the reaction Al(N(CH3)2)3* + CuI* → Al(N(CH3)2)3I* + Cu* on Al/Cu-terminated η2-CuAl(001) (axes b < c < a) was studied in r2SCAN+rVV10//rev-vdW-DF2 (remark: the same calculation in rev-vdW-DF2 missed its lab check; the barrier may be too low, as DFT didn't follow the whole path), where its activation barrier from the separately adsorbed reactants equals 1.34 eV.
the reaction Ru(Me-amd)2(CO)2* + O* → Ru(CH3NC(CH3)NCH2)(Me-amd)(CO)2* + OH* on Ru(0001) (Me-amd: N,N'-dimethylacetamidinate) was studied in rev-vdW-DF2 (remark: this method missed its lab check; the barrier may be far too high, as the path may not begin at the reactant's lowest pose), where its activation barrier from the separately adsorbed reactants equals 1.32 eV.
Within rev-vdW-DF2, the reaction Mo(C6H6)2* + O* → Mo(cyclo[CCHCHCHCHCH])(C6H6)* + OH* on Mo(110) precovered with 9.1 O per nm² (1.75 nm² cell) (remark: this method missed its lab check on clean surfaces' barriers; the barrier may be far too high, as the path may not begin at the reactant's lowest pose) is found to have an activation barrier from the separately adsorbed reactants of 1.56 eV.
cyclo[CH₂CH₂CHCHCH₂CHCHCH](ads) + O(ads) → cyclo[CCHCH₂CH₂CHCHCH₂CH](ads) + OH(ads) on Pt(111) was studied in optB88-vdW//rev-vdW-DF2 (remark: the same calculation in rev-vdW-DF2 missed its lab check), where its activation barrier from the separately adsorbed reactants equals 1.63 eV.